Ir2RuTi2Ge2 in No. 122 by DFT-r2SCAN => bulk modulus 217 GPa
CuPd(HCO3)(NO3)3 in No. 4 by r2SCAN+U+rVV10 => bulk modulus 15 GPa
ZnV2O4 in Fd-3m by DFT-r2SCAN => bulk modulus 197 GPa
Zr4Hf3Au2N6 in No. 166 by DFT-r2SCAN => bulk modulus 212 GPa
TaTi3C4 in No. 166 by DFT-r2SCAN => bulk modulus 279 GPa
Sn2KRbO3 in No. 198 by r2SCAN+rVV10 => bulk modulus 28 GPa
MgCd8TeS8 in P-31m by DFT-r2SCAN => bulk modulus 77 GPa
A15 Ti3Sb by DFT-r2SCAN => bulk modulus 120 GPa
La3NTe3 in Pnma by DFT-r2SCAN => bulk modulus 43 GPa
VZrGe in No. 139 by DFT-r2SCAN => bulk modulus 132 GPa
NiTiP2O8 in No. 14 by r2SCAN+U => bulk modulus 97 GPa
AlNb2Sc2C2Cl in No. 194 by DFT-r2SCAN => bulk modulus 137 GPa
ordered In0.5Ga0.5F3 in No. 148 by r2SCAN+rVV10 => bulk modulus 40 GPa
P-WCu2S4 by DFT-r2SCAN => bulk modulus 22 GPa
1T-TiS2 in P-3m1 by r2SCAN+rVV10 => bulk modulus 42 GPa; vs observed: bulk modulus 45.9 GPa
YHfRe3Os in P63mc by DFT-r2SCAN => bulk modulus 246 GPa